Calculated properties

amorphous In-Ga-Zn-O (In:Ga:Zn = 4:2:3), Ga atom (bonded to 5 O; 3.31 Å from the defect) at an O vacancy holding one H (charge -1; as H on metal; the missing O was bonded to 2 In and 2 Zn; nearest metals In at 2.1 Å, Zn at 2.2 Å, Zn at 2.3 Å, In at 2.4 Å and In at 2.8 Å) by DFT-r2SCAN (remark: such values missed their lab check; a learned potential made the glass; it may ionize in a larger cell; metals trap two of the electrons, and in HSE06 such forms are almost never as stable as charge +1) => ⁷¹Ga C_Q 15.7 MHz, asymmetry parameter of the nuclear quadrupole interaction 0.75
amorphous SiO₂ film surface with an areal OH density of 4.1/nm², reaction OH* + CF3COOH → O2CCF3* + H2O, 1.45 nm² cell by ωB97M-V//r2SCAN+rVV10 (remark: r2SCAN+rVV10 missed its lab check on barriers; one patch of a glass that a learned potential made; the slab has a lower form) => activation barrier relative to the adsorbed state 1.18 eV, TS energy relative to separated reactants 0.20 eV
NH2 adsorbed on Si-terminated Mo3Si(110) by r2SCAN+rVV10//rev-vdW-DF2 (remark: the same calculation in rev-vdW-DF2 missed its lab check) => energy of formation from NH₃(g) and H₂(g) -0.90 eV
gas-phase dissociative ionization e⁻ + Zr(OMe)4(CO) → Zr(OMe)4⁺ + CO + 2 e⁻ by ωB97M-V//ωB97X-D3(BJ) (remark: not checked against measurements) => Eth (thermochemical, 0 K) 9.09 eV
In substituting for one Si atom at a depth of 0.3 Å in Ni/Si-terminated NiSi(111), axes b < a < c by rev-vdW-DF2 => In z-coordinate relative to the top atoms of the clean slab (positive towards vacuum) 0.21 Å, deviation of the indium atom from the regular lattice position 0.54 Å, nearest In–Ni separation 2.52 Å, nearest In–Si separation 2.71 Å, net Bader charge of In 0.40 e, largest shift in a host atom's position 0.20 Å
o-HfO₂ (Pca2₁, polar), (001) film at -2% biaxial strain, uniform polarization reversal with the polar and spacer layers swapping roles by r2SCAN+rVV10 => volume per cation at the transition state 32.23 Å³, calculated energy gap (at the transition state) 5.17 eV
zinc-blende InP, Fᵢ defect, charge -1, no free-carrier scattering, 1e20 defects/cm³ by r2SCAN + T-matrix and Boltzmann transport (remark: this method missed its lab check on dopants that give free carriers; the defect's scattering is probably a little low) => average phonon-defect scattering rate at 0.5 THz 0.036 ns⁻¹, average phonon-defect scattering rate at 1 THz 0.88 ns⁻¹, average phonon-defect scattering rate at 1.5 THz 9.2 ns⁻¹, average phonon-defect scattering rate at 2 THz 31 ns⁻¹, average phonon-defect scattering rate at 3 THz 26 ns⁻¹
clean Cu(111) single-crystal surface, ordered monolayer of the thiol C11H24OS (R-SH → RS* + ½ H2, R = 11-hydroxyundecyl), 3.64 molecules per nm², 1 per cell by rev-vdW-DF2 (remark: not checked against measurements; without the metal adatoms that real thiolates bind) => monolayer formation energy per molecule from the uncoated substrate and the vapor (negative values favorable) -2.10 eV, ΔE_rxn per unit area (vs uncoated surface + gas, negative if exothermic) -7.6 eV/nm²
melt-quenched amorphous InGaZnO₄ (quench rate 270 K/ps), O atom (bonded to 2 In, 1 Ga and 1 Zn; to 2 In and 1 Ga without the defect; 4.00 Å from the defect) at interstitial H (charge +1; as a hydroxyl; nearest metals Zn at 2.6 Å, Zn at 2.6 Å, Zn at 2.7 Å, In at 2.9 Å and Ga at 3.1 Å) by DFT-r2SCAN (remark: such values missed their lab check; a learned potential made the glass) => ¹⁷O C_Q 2.98 MHz, asymmetry parameter of the nuclear quadrupole interaction 0.87
HfSb [Cmcm, #63], r2SCAN structure, axes a < b < c by r2SCAN + Boltzmann transport with a constant mean free path (remark: not checked against measurements) => transverse orbital magnetoresistance Δρ/ρ at Bλ = 100 T nm (averaged over three axes) 1.2 %, transverse orbital magnetoresistance Δρ/ρ at Bλ = 1000 T nm (averaged over three axes) 35 %, orbital magnetoresistance with field parallel to current (average of three axes, B times mean free path = 100 T nm) 0.35 %, orbital magnetoresistance with field parallel to current (average of three axes, B times mean free path = 1000 T nm) 8.5 %
4H-SiC [P6₃mc, #186], B_C defect, 4H polytype, quasi-cubic (k) C site, charge -1 by DFT-r2SCAN => B self-force constant along the softest principal axis 27.0 eV/Å², B self-force constant in the principal direction of intermediate stiffness 27.3 eV/Å², on-site IFC of B (stiffest axis) 27.3 eV/Å²
amorphous indium gallium oxide with an atomic In:Ga ratio of 1:2, O atom (of a hydroxyl; neighbours In at 2.11 Å (which has 6 O), In at 2.24 Å (5 O); H at 0.976 Å; 0.98 Å from the defect) at interstitial H (charge -1; as a hydroxyl; nearest metals In at 2.6 Å, In at 2.7 Å, Ga at 2.9 Å, Ga at 3.0 Å and Ga at 3.2 Å) by HSE06 on r2SCAN geometries (remark: such values missed their lab check; a learned potential made the glass; metals trap two of the electrons, and in HSE06 such forms are almost never as stable as charge +1; includes a lasting rearrangement of the glass; the sign means little, as η is near 1) => ¹⁷O C_Q 6.23 MHz, asymmetry parameter of the nuclear quadrupole interaction 0.85
Si₂H₆(a) → SiH₃SiH₂(a) + H(a) on the Rh(111) surface with a preadsorbed chlorine density of 6.0 atoms/nm², 1.01 nm² cell by harmonic transition-state theory on rev-vdW-DF2 (remark: this method missed its lab check on clean surfaces' barriers; a bond is so stretched that an adsorbate may be little more than its pieces; an adsorbed state may be short-lived; the saddle has no imaginary mode on a rigid slab; the saddle is mainly another motion than the bond's breaking) => log10(k_rev/s⁻¹) at 300 °C, per site at unit coverages -13.2
P at the [11̄0]-tilt Σ3 (111) symmetric grain boundary in bcc W, interstitial, 5.75 solute atoms per nm² by PBEsol + spin-orbit coupling + Landauer transport (remark: the same calculation in r2SCAN missed its lab check on pure metals' clean boundaries; the solute changed the boundary's structure; the functionals differ widely on the added resistance; may not be converged) => ΔRA relative to the clean boundary 0.43 fΩ m², resistance-area product 1.87 fΩ m², mean reflection coefficient for electrons 59.8 %, areal Landauer conductance 0.3191 ×10¹⁵ S/m²
the gas-phase dissociative ionization e⁻ + c-C4H3F5 → C4H2F5 (SMILES FC1[CH]C(F)(F)C1(F)F) + H⁺ + 2 e⁻, parent molecule: 1,1,2,2,3-pentafluorocyclobutane by r2SCAN-D4//ωB97X-D3(BJ) => Eth (thermochemical, 0 K) 17.76 eV
H-covered Ge(001)-2×1, with its top layer of Si, band of the wag of SiH2 bonded to two Ge (2 modes per cell) at the reacting site before the step H* + H* → H2(g) (with both atoms from the first of two neighbouring top atoms that aren't dimerised (SiH-H and SiH-H); each site atom also has an outer H), 2.6 nm² cell by rev-vdW-DF2 (remark: not checked against measurements) => infrared intensity per cell for polarization perpendicular to the surface 0.0 km/mol
hexagonal La₂O₃, B_O defect, on the 1a site with 6 La + 6 O neighbours at a mean 2.94 Å by r2SCAN with HSE06 band edges (remark: such peaks were too low in GaN) => emission peak energy for radiative hole capture in charge state +1 2.38 eV
GaAs [F4̄3m, #216], intrinsic stacking fault (ISF) on (111), with 2×10²⁰ free holes per cm³ by DFT-r2SCAN (remark: not checked against measurements) => fault energy per unit area 52.2 mJ/m²
amorphous In-Ga-Zn-O (In:Ga:Zn = 5:1:3), Ga atom (neighbours O at 1.82, 1.83 and 1.86 Å; nearest metal Zn at 2.84 Å; 1.65 Å from the defect) with the most spin in its sphere at an O vacancy (charge +1; the missing O was bonded to 1 In, 1 Ga and 1 Zn; nearest metals Ga at 1.6 Å, Zn at 1.7 Å, In at 2.3 Å, Zn at 3.4 Å and In at 3.5 Å) by LAK on r2SCAN geometries (remark: not checked against measurements; a learned potential made the glass; it may ionize in a larger cell; the isotropic part lacks core polarization; this form is never the stable one in HSE06) => ⁶⁹Ga isotropic hyperfine coupling constant 1181 MHz, smallest-magnitude principal value of the ⁶⁹Ga hyperfine tensor 1115 MHz, principal value of A(⁶⁹Ga) with the second-largest magnitude 1116 MHz, gallium-69 principal hyperfine parameter A of largest magnitude 1313 MHz
Pd₂LuSi [Pnma, #62], r2SCAN structure, axes c < b < a by LAK + Boltzmann transport with a constant mean free path (remark: the same calculation in r2SCAN missed its lab check; so anisotropic that a polycrystal's value can lie far from the mean) => ordinary RH at 295 K (H ∥ a, low-field limit, negative if electron-like) -3.65 ×10⁻¹⁰ m³/C, initial slope dρ_H/dB of the ordinary Hall resistivity for B ∥ b at 295 K (negative if electron-like) -1.83 ×10⁻¹⁰ m³/C, low-field ordinary Hall coefficient RH at 295 K for B ∥ c -5.66 ×10⁻¹⁰ m³/C, direction-averaged ordinary low-field Hall coefficient RH at 295 K (negative for electrons) -3.71 ×10⁻¹⁰ m³/C
Al₀.₂₅Ga₀.₇₅N/Si₃N₄ heterostructure formed on the polar surfaces of Al₀.₂₅Ga₀.₇₅N, mean line of the regular N atoms inside the amorphous Si3N4 in a stack by HSE06 ΔSCF (remark: one small model of the interface; includes this model's interface dipole) => N 1s core-level energy below the Al₀.₂₅Ga₀.₇₅N valence band maximum, with one-point calibration to experiment 395.16 eV
substrate-free cubic CeO₂ film (Fm-3m fluorite phase, (111) orientation, 3 cation layers), bare by HSE06 on r2SCAN+rVV10 geometries (remark: not checked against measurements; the k-mesh can miss a band edge) => ionization energy averaged over both surfaces 7.22 eV, electron affinity averaged over both surfaces 3.77 eV, calculated energy gap (counting any surface states) 3.45 eV
amorphous In-Ga-Zn-O (In:Ga:Zn = 3:1:2), O atom (neighbours Zn at 1.94 Å (which has 4 O), In at 2.08 Å (5 O), In at 2.13 Å (5 O); 2.63 Å from the defect) at an O vacancy holding two H (charge 0; as two H on metals; the missing O was bonded to 4 In; nearest metals In at 1.9 Å, In at 2.2 Å, In at 2.4 Å, In at 2.4 Å and Ga at 3.4 Å) by LAK on r2SCAN geometries (remark: such values missed their lab check; a learned potential made the glass) => ¹⁷O C_Q 5.05 MHz, asymmetry parameter of the nuclear quadrupole interaction 0.36
added hydrogen atom in amorphous TaN, mean over cells, without zero-point energy by RPBE on rescaled r2SCAN geometries (remark: not checked against measurements; a learned potential made the glass) => dissolution energy per atom from gaseous H₂ at the most stable site -0.17 eV